Calculated properties

Crystal & Space group & Case & lab value & Method & Remark & Result \\
\hline
HfIn3N4 & #221 & - & - & GFN1-xTB (tight binding) & - & frequency of the lowest Γ-point optical mode (negative values denote imaginary frequencies) -196.1 1/cm \\
NiO & #131 & uniaxial strain ∥ [100]: -1% & - & LDA & - & frequency of the lowest Γ-point optical mode (negative values denote imaginary frequencies) 224.2 1/cm \\
VCoSi & #216 & -3% (001) biaxial strain & - & GGA-PBEsol & - & frequency of the lowest Γ-point optical mode (negative values denote imaginary frequencies) 298.3 1/cm \\
ordered Mg0.5Zn0.5Te & #156 & - & - & GGA-PBEsol & - & frequency of the lowest Γ-point optical mode (negative values denote imaginary frequencies) 36.57 1/cm \\
SnBiSbTe4 & - & isolated sheet, +3% in-plane biaxial strain & - & LDA & - & frequency of the lowest Γ-point optical mode (negative values denote imaginary frequencies) 30.21 1/cm \\
ordered Cd0.5Zn0.5O & #156 & - & - & r²SCAN+rVV10 & - & frequency of the lowest Γ-point optical mode (negative values denote imaginary frequencies) 62.01 1/cm \\
zinc-blende AlN & - & -1% (111) biaxial strain & - & MACE-MPA-0+D3(BJ) (machine-learned potential) & - & frequency of the lowest Γ-point optical mode (negative values denote imaginary frequencies) 646.8 1/cm \\
CoAl2O4 & #227 & - & - & MACE-MPA-0 (machine-learned potential) & not the ground state & frequency of the lowest Γ-point optical mode (negative values denote imaginary frequencies) 170.1 1/cm \\
LaSc3O6 & P3m1 & - & - & MACE-MPA-0 (machine-learned potential) & - & frequency of the lowest Γ-point optical mode (negative values denote imaginary frequencies) 81.05 1/cm \\
rock-salt LaAs & #225 & under biaxial strain of +4.5% in the (001) plane, other dimensions fixed & - & SevenNet-l3i5 (machine-learned potential) & - & frequency of the lowest Γ-point optical mode (negative values denote imaginary frequencies) 41.40 1/cm \\
SnPtSe4 & - & isolated sheet & - & PET-OMAD-S (machine-learned potential) & - & frequency of the lowest Γ-point optical mode (negative values denote imaginary frequencies) 73.13 1/cm \\
ScMnCo & #38 & - & - & MACE-MPA-0 (machine-learned potential) & - & frequency of the lowest Γ-point optical mode (negative values denote imaginary frequencies) 87.90 1/cm \\
Sn3SSe2 & P-3m1 & at 3 GPa & - & vdW-DF-C09 & - & frequency of the lowest Γ-point optical mode (negative values denote imaginary frequencies) 71.10 1/cm \\
MgGeO2 & #99 & - & - & vdW-DF-cx & - & frequency of the lowest Γ-point optical mode (negative values denote imaginary frequencies) 96.46 1/cm \\
Sc2MnFeSi2 & #115 & - & - & SevenNet-l3i5 (machine-learned potential) & - & frequency of the lowest Γ-point optical mode (negative values denote imaginary frequencies) 110.5 1/cm \\
Al4P2AsSb & #25 & under biaxial strain of -3% in the (010) plane, other dimensions fixed & - & GGA-PBEsol & - & frequency of the lowest Γ-point optical mode (negative values denote imaginary frequencies) 57.12 1/cm \\
antiperovskite Ti3TlC & - & - & - & MACE-MPA-0 (machine-learned potential) & - & frequency of the lowest Γ-point optical mode (negative values denote imaginary frequencies) 92.80 1/cm \\
TaVSi2 & R-3m & - & - & MACE-MPA-0 (machine-learned potential) & - & frequency of the lowest Γ-point optical mode (negative values denote imaginary frequencies) 149.2 1/cm \\
NbMo & #166 & - & - & GGA-PBEsol & - & frequency of the lowest Γ-point optical mode (negative values denote imaginary frequencies) 175.8 1/cm \\
CuO & #131 & uniaxial strain ∥ [110]: -2% & - & GGA-PBE & - & frequency of the lowest Γ-point optical mode (negative values denote imaginary frequencies) 171.4 1/cm \\
L12 Ag3In & - & uniaxial strain ∥ [001]: +3% & - & LDA & doubtful: the k-mesh, or the interpolation on it, may be too coarse & frequency of the lowest Γ-point optical mode (negative values denote imaginary frequencies) 98.48 1/cm \\
YSc2GaN4 & #139 & - & - & PET-OMAD-S (machine-learned potential) & - & frequency of the lowest Γ-point optical mode (negative values denote imaginary frequencies) -144.8 1/cm \\
Cd2AsBr & P3m1 & - & - & GGA-PBEsol & - & frequency of the lowest Γ-point optical mode (negative values denote imaginary frequencies) 30.87 1/cm \\
ordered Zr0.5Hf0.5O2 & #115 & - & - & PET-MAD-S 1.6 (machine-learned potential) & - & frequency of the lowest Γ-point optical mode (negative values denote imaginary frequencies) 64.04 1/cm \\
Li2AgAs & #63 & - & - & MACE-MPA-0 (machine-learned potential) & - & frequency of the lowest Γ-point optical mode (negative values denote imaginary frequencies) 34.73 1/cm \\
Si5C3 & #215 & -3% (001) biaxial strain & - & GGA-PBE & - & frequency of the lowest Γ-point optical mode (negative values denote imaginary frequencies) 238.3 1/cm \\
Bi2Ga2As3Br3 & - & isolated sheet, constrained to the Bi2In2As3Br3 lattice & - & rVV10 & - & frequency of the lowest Γ-point optical mode (negative values denote imaginary frequencies) 17.50 1/cm \\
2H-SnS2 & - & uniaxial strain ∥ [1-100]: +2% & - & PET-OMAD-S+D3(BJ) (machine-learned potential) & - & frequency of the lowest Γ-point optical mode (negative values denote imaginary frequencies) 202.2 1/cm \\
ScGa2AlO6 & #8 & - & - & MACE-MPA-0 (machine-learned potential) & - & frequency of the lowest Γ-point optical mode (negative values denote imaginary frequencies) 104.1 1/cm \\
PbSiBi2 & #160 & - & - & PET-MAD-S 1.6 (machine-learned potential) & - & frequency of the lowest Γ-point optical mode (negative values denote imaginary frequencies) 24.29 1/cm \\
Sr2TiSnO6 & I4/m & +1.6% uniaxial strain along [100], other dimensions held & - & GGA-PBEsol & - & frequency of the lowest Γ-point optical mode (negative values denote imaginary frequencies) -64.50 1/cm \\
cubic BaZrO3 & Pm-3m & -0.75% biaxial strain in the (001) plane & unstrained BaZrO3 (Pm-3m): electronic permittivity 4 & LDA & - & frequency of the lowest Γ-point optical mode (negative values denote imaginary frequencies) 102.2 1/cm; average ε_∞ 4.931 \\